r2SCAN ΔSCF on r2SCAN+rVV10 geometries predicts that a surface Hf atom (bonded to 5 F and 2 O, and to N of the adsorbate; 1.0 Å below the adsorbate-free surface's top heavy atom) beside intact adsorbed Hf(NMe2)4 on fluorinated (1̄11) facet of m-HfO₂ (θ_F = 18.3 nm⁻²) (adsorbed at a surface density of 0.76 × 10¹⁴ per cm²) (remark: its lab check passed, but had no case like this; the surface is metastable, as it has a lower form; its calibration, in a metal, may not carry over; a bond of the surface opens; less sure, as electrons probably drifted into a level that the hole pulls down; less sure for a transition metal in a compound) has a Hf 4f7/2 core-level binding energy (CLBE, from the surface's pre-adsorption vacuum level, aligned to one measured peak) of 25.22 eV.

a collision-limit estimate on r2SCAN-D4//PBE0-D3(BJ) predicts that the gas-phase reaction Ba(dmap)2 → Ba(dmap) + dmap (dmap: 1-dimethylamino-2-propoxo) (remark: not checked against measurements) has an upper bound on log10(k∞/s⁻¹) at 200 °C of -22.2, an upper bound on log10(k∞/s⁻¹) at 300 °C of -14.5 and an upper bound on log10(k∞/s⁻¹) at 400 °C of -9.2.

B3LYP-D4/C-PCM gives the second intermediate in the aqueous cleavage of the Si-Ge bond of Si(SiH3)2(OH)-GeH3 (a cluster model of SiGe) by F⁻ (3 further explicit waters, etchant at 1 mol/L, associative path; at this point: with the bond broken and a new group on the center) a Si–Ge(leaving group) distance of 2.992 Å, a d(Si–F) of the new bond of 1.697 Å and a ∠(new ligand–central atom–leaving group) of 177 degrees.

HSE06 predicts that the O self-interstitial neighboring a Ga-on-Zn antisite (Oᵢ–Ga_Zn) in InGaZnO₄ (P2/m, no. 10) (cation-ordered phase, lowest-total-energy configuration at each defect charge) (remark: the pair may not be bound; not checked against measurements) has a relaxation volume ΔV_rel of the +1 charge state, Fermi energy at the valence band edge of 13.3 Å^3, an Ω_rel for q = +1 with E_F at the conduction-band minimum of 17.0 Å^3, a rate of change of the formation energy with equibiaxial tensile strain in (001), charge +1, Fermi level at the top of the valence band of 1 meV/% and a dE^f/dε under [100] uniaxial tension, charge state +1, E_F = E_V of 17 meV/%.

r2SCAN-D4//ωB97X-D3(BJ) predicts that the electron-induced ion-pair dissociation of gaseous Ni(C₂H₄)(CO)₃ into CO⁺ and Ni(C₂H₄)(CO)₂⁻ (remark: not checked against measurements) has a thermochemical threshold E_th(0 K) of 14.22 eV.

ωB97X-D3(BJ) predicts that gaseous GaMe3(CO) (name: carbonyltrimethylgallium) has a ZPE of 3.103 eV.

RPBE//r2SCAN+rVV10 gives the reaction EtSH → SEt* + H* (by S-H scission; EtSH = ethanethiol) on bare W(110) surface (surface cell area 1.13 nm²) (remark: not checked against measurements) a reaction energy before product desorption, relative to the separated reactants of -2.42 eV.

r²SCAN gives an extra Li atom in amorphous SnO2 (charge +1, mean over cells) (remark: not checked against measurements; a learned potential made the glass; may be too low, as a lower state was found) an overall barrier to travel 10 Å from the most stable position of 1.80 eV.